When Ca2Gd3Bi3TeO13 (C2/m) is calculated with r2SCAN, the E<sub>f</sub> is -2.5 eV/atom.
When ZnMgO<sub>2</sub> (No. 129) is calculated with r2SCAN, the E<sub>f</sub> is -2.3 eV/atom.
When Y8AgSc7O16(O2)8 (Cm) is calculated with r2SCAN, the E<sub>f</sub> is -2.9 eV/atom.
We ran r2SCAN on UNa<sub>2</sub>SiO<sub>6</sub> (No. 84) and found that its E<sub>f</sub> is -2.9 eV/atom.
When AlIn<sub>2</sub>RbCs<sub>2</sub>Se<sub>6</sub> (No. 140) is calculated with r2SCAN+rVV10, the E<sub>f</sub> is -1.2 eV/atom.
We ran r2SCAN on rocksalt yttrium monotelluride (spin-unpolarized) and found that its E<sub>f</sub> is -1.5 eV/atom.
When Zn<sub>3</sub>ReHf<sub>4</sub> (No. 47) is calculated with PBEsol, the E<sub>f</sub> is -0.3 eV/atom.
When BiSn<sub>16</sub>Zn<sub>16</sub>As<sub>8</sub>P<sub>23</sub> (No. 3) is calculated with r2SCANh, the E<sub>f</sub> is -0.3 eV/atom.
When Au<sub>3</sub>Ge<sub>2</sub>P<sub>4</sub> (No. 15) is calculated with r2SCAN, the E<sub>f</sub> is -0.1 eV/atom.
When Fe8AuAl (R3m) is calculated with r2SCAN, the E<sub>f</sub> is -0.1 eV/atom.
We ran HSE06 on CaCu12Be5Ge6Se24 (C2) and found that its E<sub>f</sub> is -0.5 eV/atom.
When Cr<sub>8</sub>PtPb<sub>7</sub>O<sub>32</sub> (No. 1) is calculated with r2SCAN, the E<sub>f</sub> is -1.7 eV/atom.
When Lu2O2Se (P-3m1) is calculated with r2SCAN, the E<sub>f</sub> is -3.4 eV/atom.
We ran rev-vdW-DF2 on Bi<sub>2</sub>SeS<sub>2</sub> (No. 150) and found that its E<sub>f</sub> is -0.4 eV/atom.
When BeRh<sub>4</sub>Mg<sub>8</sub>B<sub>23</sub> (No. 6) is calculated with r2SCAN, the E<sub>f</sub> is -0.3 eV/atom.
When rubidium perrhenate (No. 62) is calculated with r2SCAN+rVV10, the E<sub>f</sub> is -2.0 eV/atom. In experiments on RbReO4 (I41/a), the formation enthalpy is -1102.9 kJ/mol (298 K).
We ran r2SCAN+rVV10 on Ta<sub>2</sub>Hg<sub>2</sub>O<sub>7</sub> (No. 227) and found that its E<sub>f</sub> is -2.2 eV/atom.
We ran r2SCAN on TaPaC<sub>2</sub> (No. 62) and found that its E<sub>f</sub> is -0.7 eV/atom.
We ran r2SCAN+D4 on NbTeBr (No. 12) and found that its E<sub>f</sub> is -0.8 eV/atom.
When Ba<sub>4</sub>GeO<sub>3</sub> (No. 63) is calculated with r2SCAN, the E<sub>f</sub> is -2.2 eV/atom.
When Ga<sub>3</sub>Hg<sub>33</sub>LiSe<sub>36</sub> (No. 157) is calculated with r2SCAN+rVV10, the E<sub>f</sub> is -0.3 eV/atom.
We ran r2SCAN+rVV10 on magnesium selenide (No. 87) and found that its E<sub>f</sub> is -1.4 eV/atom. Experimentally, MgSe (phase not stated) has a formation enthalpy of -272.9 kJ/mol.
When VTi<sub>7</sub>Hf<sub>2</sub>N<sub>10</sub> (No. 6) is calculated with r2SCAN, the E<sub>f</sub> is -1.9 eV/atom.
We ran r2SCAN on lanthanum gallium oxide (No. 127) and found that its E<sub>f</sub> is -2.9 eV/atom.
We ran r2SCAN+U+rVV10 on Cu<sub>2</sub>La<sub>2</sub>O<sub>5</sub> (No. 63) and found that its E<sub>f</sub> is -2.4 eV/atom.
When Zr<sub>2</sub>As<sub>2</sub>O<sub>9</sub> (No. 63) is calculated with r2SCAN, the E<sub>f</sub> is -2.3 eV/atom.
When Mg4W3Mo2N10H2 (P63/mmc) is calculated with r2SCAN+rVV10, the E<sub>f</sub> is -1.0 eV/atom.
When Ti<sub>2</sub>YCeBa<sub>2</sub>N<sub>6</sub> (No. 9) is calculated with r2SCAN, the E<sub>f</sub> is -1.6 eV/atom.
When MgLi<sub>2</sub>Se<sub>2</sub> (No. 137) is calculated with r2SCAN+rVV10, the E<sub>f</sub> is -1.4 eV/atom.
We ran PBEsol on ZnTeO<sub>4</sub> (No. 13) and found that its E<sub>f</sub> is -1.2 eV/atom.
When AlNbK<sub>4</sub>As<sub>4</sub> (No. 23) is calculated with r2SCAN+rVV10, the E<sub>f</sub> is -0.7 eV/atom.
We ran r2SCAN+rVV10 on GdBi23Se30S6 (Cm) and found that its E<sub>f</sub> is -0.4 eV/atom.